Computed values

[PBEsol] LuTaSe4 (space group P2/c), +1.8% shear, axes [001] and [010]: hole mass (harmonic mean over directions) = 0.278 m_e, energy relative to the unstrained cell = 0.434 meV/atom, shear stress = 0.354 GPa
[r2SCAN] monoclinic InTaO4, +2% (010) biaxial strain, out-of-plane dimension fixed: mean distance to the nearest neighbour = 1.986 Å, shortest distance from In to its first shell of neighbours = 2.169 Å, longest distance from In to its first shell of neighbours = 2.256 Å
[r2SCAN] SrZnS2O8 (space group P-3): electron effective mass = 0.52 electron masses
[PBEsol] Fe5Co6In (space group Immm), biaxially strained by +1.6% in the (001) plane: magnetic moment = 1.96 μB per atom
[r2SCAN] PuNTe (space group P4/nmm), +3% biaxial strain in the (001) plane, other dimensions held: density of states within about 0.2 eV of the Fermi level = 0.591 states/eV per atom, spin polarisation near the Fermi level = 33.88 %, largest spin moment on one atom = 4.102 μB
[r2SCAN] Mn2Se3 (space group R-3c): density of states within about 0.2 eV of the Fermi level = 0.645 states/eV per atom, largest spin moment on one atom = 3.809 μB
[HSE06] PbBi3Fe3TiO12 (space group R3): volume = 12.7 Å³ per atom
[r2SCAN+D3(BJ)] NiS2 (space group P63mc), under uniaxial strain of -3.6% in the [11-20] direction: density of states within about 0.2 eV of the Fermi level = 0.297 states/eV per atom, energy relative to the unstrained cell = 11.28 meV/atom, uniaxial stress, positive in tension = -6.222 GPa
[HSE06] Ca2RuCoSn4 (space group Amm2), +1.5% biaxial strain in the (001) plane: energy relative to the unstrained cell = 5.054 meV/atom, mean in-plane stress, positive in tension = 2.513 GPa
[rev-vdW-DF2] SiF4 (space group C2/c), biaxially strained by -1% in the (001) plane: calculated smallest direct gap = 7.877 eV
[MS-B86bl] BaTa2Se2S4 (space group Cm): hole mass (harmonic mean over directions) = 0.532 m_e
[r2SCAN] Cd5BeS3Te3 (space group Cm), biaxially strained by -3.6% in the (001) plane: lattice constant a = 15.50 Å, lattice constant b = 4.146 Å, lattice constant c = 10.34 Å, density = 5.418 g/cm³, mean distance to the nearest neighbour = 2.472 Å, shortest distance from S to its first shell of neighbours = 2.113 Å
[PBEsol] vacancy-ordered double perovskite Rb2PtCl6, biaxially strained by +0.5% in the (001) plane: static dielectric constant = 6.6
[r2SCAN] VNi6Si (space group P4/mmm), under uniaxial strain of -0.8% in the [100] direction: density of states within about 0.2 eV of the Fermi level = 0.711 states/eV per atom, energy relative to the unstrained cell = 0.426 meV/atom, uniaxial stress, positive in tension = -1.583 GPa
[LDA] TaWMo2Se8 (space group P-6m2), biaxially strained by -1.5% in the (0001) plane: density of states within about 0.4 eV of the Fermi level = 0.218 states/eV per atom
[r2SCAN+rVV10] FeS6F2 (space group P-1), collinear AFM, moments changing sign from one (100) plane to the next: density = 2.887 g/cm³, mean distance to the nearest neighbour = 1.999 Å